Q: What does HSEsol give for RbCrF6 (space group R-3) (biaxially strained by -2.4% in the (0001) plane)?
A: The highest spin moment of any atom is 0.885 μ_B, the total energy per atom referenced to zero strain is 1.767 meV atom⁻¹ and the mean in-plane normal stress in the tension-positive convention is -0.857 GPa.